Computed values

* Al4CuTi in P4/mmm: MACE-MPA-0 (machine-learned potential) frequency of the lowest Γ-point optical mode (negative values denote imaginary frequencies) 154.9 cm⁻¹
* cubic antiperovskite AuCa3N: PBEsol frequency of the lowest Γ-point optical mode (negative values denote imaginary frequencies) 71.63 cm⁻¹
* LuGeTe in P4/nmm: PET-MAD-S 1.6 (machine-learned potential) heat of formation -0.96 eV per atom
* AlIrRuHf in F-43m, uniaxial strain ∥ [111]: +2%: r²SCAN frequency of the lowest Γ-point optical mode (negative values denote imaginary frequencies) 165.8 cm⁻¹